Y2MgSe4 (space group Fd-3m), (111) surface, ending in half a plane of Y over Mg | r2SCAN+rVV10 | perpendicular relaxation of the outermost yttrium atoms away from the slab's central plane: -0.39 Å
monoclinic CaLa2PtO6(010) slab (space group P21/c), O termination above O and La | r2SCAN meta-GGA | perpendicular relaxation of the outermost oxygen atoms away from the slab's central plane: -0.37 Å